formula & symmetry & case & functional & remark & result \\
\hline
orthorhombic La2Pd3TiSn4 intermetallic & C222 & substitutional In impurity at the Sn site (site 2 of 3), 1 in 12 & DFT (r2SCAN) & - & energy of substitution 0.02 eV \\
orthorhombic Ag2SSe2Sn & Cmc2_1 & (010)-oriented surface, 7.2 Å film & DFT (PBEsol) & - & surface formation energy 0.15 J m-2 \\
Nb3Si2 & P4/mbm & Au substituting for Si, 1 in 12 & hybrid DFT (HSE06) & - & N(E) within ~0.4 eV of E_F 0.384 states/eV per atom \\
monoclinic lanthanum platinum copper germanide La2PtCuGe4 & C2 & substitutional Zr impurity at the La site (next to 4 Cu, 10 Ge and 1 Pt), 1 in 8 & SOGGA & doubtful: it includes the strain energy of another functional's geometry & energy of substitution 2.05 eV \\
cubic Ta3Ru intermetallic & Fm-3m & neutral Ta vacancy defect (next to 4 Ru and 4 Ta), 32-atom cell, Ru-rich & hybrid DFT (HSE06) & doubtful: it includes the strain energy of another functional's geometry & formation energy E_f 3.87 eV \\
rhombohedral ordered Sc0.5Ga0.5N & R-3m & neutral Ga-on-Sc antisite defect, 28-atom cell, from the pure elements & DFT-LDA & doubtful: it includes the strain energy of another functional's geometry & formation energy E_f 4.12 eV \\
tetragonal Ca2IrSn8 intermetallic & P4/mmm & neutral Sn vacancy defect (site 1 of 3), 33-atom cell, from the pure elements & PET-OMat-S (machine-learned potential) & - & formation energy E_f 0.52 eV \\
tetragonal TiIr2Al intermetallic & I4/mmm & substitutional Ag impurity at the Ir site, 1 in 16 & DFT (r2SCAN) & - & lattice parameter a 4.114 angstrom; average distance from the dopant site to its 12 nearest neighbors 2.777 angstrom; volume change per atom 0.844 % \\
MgMoN2 & P63/mmc & Ag substituting for Mo, 1 in 8 & hybrid DFT (HSE06) & doubtful: the moment doesn't fit the electron count, so bands are partly filled on this k-mesh & computed E_gap (HOMO-LUMO) 0.000 eV; total spin magnetic moment of the cell 3.444 μ_B; largest single-site spin moment (m_max) 0.411 μ_B \\
orthorhombic vanadium carbide V3C & Pmmn & - & r2SCAN+D3(BJ) & - & E_f -0.39 eV per atom \\
tetragonal Fe3ZnAl4 intermetallic & P4/mmm & substitutional Hg impurity at the Zn site, 1 in 4 & DFT (PBEsol) & doubtful & spin polarization near the Fermi level -8.13 % \\
tetragonal magnesium manganese copper sulfide MgMnCu2S4 & I-42m & (100)-oriented surface, 5.3 Å film & hybrid DFT (HSE06) & doubtful & computed E_gap 0.35 eV \\
Heusler Co2GaV & - & (110)-oriented surface, 4.0 Å film & DFT (r2SCAN) & doubtful & surface formation energy 2.33 J m-2 \\
rhombohedral strontium bismuth oxide Sr3BiO6 & R-3 & substitutional Sn impurity at the Bi site, 1 in 4 & hybrid DFT (HSE06) & - & N(E) within ~0.4 eV of E_F 0.861 states/eV per atom \\
triclinic ordered V6Mo0.5W0.5 & P-1 & - & r2SCAN-L & - & N(E) within ~0.4 eV of E_F 1.452 states/eV per atom \\
tetragonal CSi11 & P-4m2 & neutral Si vacancy defect (site 5 of 6), 48-atom cell & SCAN & - & N(E) within ~0.4 eV of E_F 0.116 states/eV per atom \\